First-principles data

Compound  System  Method  Remark  Result
*CH2C → *CHC + *H on RuAl(100) (Al-terminated)  -  harmonic transition-state theory on RPBE//rev-vdW-DF2  -  200 °C forward rate constant, log10(k/s⁻¹) 5.5; 300 °C forward rate constant, log10(k/s⁻¹) 6.8; 400 °C forward rate constant, log10(k/s⁻¹) 7.7; log10(k_rev/s⁻¹) at 300 °C, per site at unit coverages 6.5
a-SiO2 surface, OH coverage 4.1 nm⁻²  etch step (*O)3Si(OH) + H2O(g) → (*O)2Si(OH)2 + *OH (H2O breaking the Si-O back bond), initial d(Si–O) = 1.59, 1.61, 1.64, 1.65 Å at one Si site, 1.45 nm² supercell  r²SCAN+rVV10  this method missed its lab check on barriers; a higher saddle may lie on the way; one patch of a glass that a learned potential made; one site of one small amorphous model; the surface is metastable, as it has a lower form  intrinsic activation energy (relative to the adsorbed reactant) 1.60 eV; ETS − E_separated reactants 0.85 eV; backward reaction barrier 1.97 eV
CH3C(C)(CH3)NH2(ads) → CH3C(C)(CH2)NH2(ads) + H(ads) on the Co(0001) surface  -  RPBE//rev-vdW-DF2  not checked against measurements  reaction energy relative to isolated adsorbed species, without coadsorbate interactions 0.67 eV
amorphous phase of ZrO2  reaction Zr-O + H2 → Zr-H + H-O of one molecule with one Zr-O bond, at one 2.16 Å bond picked for a low product, with the attacked Zr bonded to 6 O, and the leaving O to 3 Zr at angles of 101° and 102° to the bond, with the molecule beside it, before it reacts  r²SCAN+rVV10  a learned potential made the glass; other bonds change too  Zr–O distance for the scissile bond (attacked to departing atom) 2.10 Å; Zr(attacked)–H(attacking, from the molecule) distance 2.30 Å; r(attacking H···transferred H) 0.76 Å; interatomic distance between the departing O and the migrating H 3.48 Å
the gas-phase dissociation AlCl(OH) → Al(OH) + Cl  -  PBE0-D3(BJ)//ωB97X-D3(BJ)  not checked against measurements  bond dissociation energy at 0 K 3.10 eV
silicon nitride (Si3N4)  primary N recoil, β-Si3N4 structure, on a threefold axis, bonded to 3 Si, 182-atom cell at 0 K, kicked along [-0.73 0.22 0.51 1], 40° from pointing at a bonded neighbour, on a line that passes 0.4 Å from the Si atom 4.3 Å ahead, one trajectory after a recoil of 15.7 eV  r²SCAN molecular dynamics  -  potential energy relative to the perfect crystal at 2.29 fs 1.93 eV; potential energy relative to the perfect crystal at 3.83 fs 4.74 eV; potential energy relative to the perfect crystal at 5.43 fs 6.91 eV; potential energy relative to the perfect crystal at 8.21 fs 6.82 eV; potential energy relative to the perfect crystal at 11.55 fs 8.08 eV; potential energy relative to the perfect crystal at 18.08 fs 11.16 eV
heavily In-doped Si3Ge (P-4m2) with 0.694% substitution on the Si sublattice (2.5×10²⁰ cm⁻³)  ordered alloy, periodic array of neutral dopants, site beside 2 Si and 2 Ge, at the undoped r2SCAN lattice, site symmetry mm2, no spin-orbit coupling  DFT-r2SCAN  not checked against measurements; another form is close in energy, and other methods may prefer it  band velocity at the Fermi surface normalized to the undoped band's (corrected for the dopant array's band folding) 0.94; fraction of spectral weight remaining in the unfolded band at the Fermi surface (FS) 83 %; In contribution to the band at the Fermi level 4.1 %; Fermi-surface band character from the original atom on the dopant site, before substitution 0.5 %
non-polar orthorhombic (Pbcn) Hf0.5Zr0.5O2 with Sn on 12.5% of the cation sites  stress-free, one quasi-random Hf14Zr14Sn4O64 cell  DFT-PBEsol  not checked against measurements  E − E_Pca2_1 41.4 meV per formula unit
gas-phase reaction BH2(nPr) → BH + C3H8  -  transition-state theory on ωB97M-V//PBE0-D3(BJ)  not checked against measurements  log10 of the HPL rate constant k∞ in s⁻¹ at 200 °C -30.2; log10 of the HPL rate constant k∞ in s⁻¹ at 300 °C -22.6; log10 of the HPL rate constant k∞ in s⁻¹ at 400 °C -17.3
gaseous Hf(Si(OSiH3)3)Cl3  -  ωB97X-D3(BJ)  -  permanent electric dipole moment (μ) 1.79 D
amorphous InGaZnO4  In atom (bonded to 6 O; to 5 O without the defect; 2.78 Å from the defect) at interstitial H (charge -1; as a hydroxyl; nearest metals Zn at 2.2 Å, Zn at 2.4 Å, In at 2.8 Å, Ga at 2.9 Å and Zn at 3.1 Å)  DFT-r2SCAN  such values missed their lab check, which had only other elements; a learned potential made the glass; metals trap two of the electrons, and in HSE06 such forms are almost never as stable as charge +1; includes a lasting rearrangement of the glass  ¹¹⁵In quadrupole coupling C_Q (eQV_zz/h) 109 MHz; quadrupole asymmetry parameter η 0.54
CH2OH* dissociation to CH2* + OH* on TaSi2(10-12)-Si  -  harmonic transition-state theory on r²SCAN+rVV10//rev-vdW-DF2  the same calculation in rev-vdW-DF2 missed its lab check on barriers; the surface itself rearranges  log10(k_rev/s⁻¹) at 300 °C, per site at unit coverages -5.8